Simulation summary

CoCuAl (F-43m, No. 216) by SevenNet-0 (machine-learned potential) → bulk elastic modulus 106 GPa